Calculations on FeGaSi (space group C2/m) with AM05 yield a mean density of states in a window of roughly ±0.2 eV centred on E_F of 0.695 states/eV per atom, a spin polarization near the Fermi level of -22.20 % and a largest local magnetic moment (spin contribution) of 0.338 μB.

Calculations on Sc4TaNbCo6 (space group I4/mmm) with HSE12s yield a cell volume per atom of 16 Å3/atom.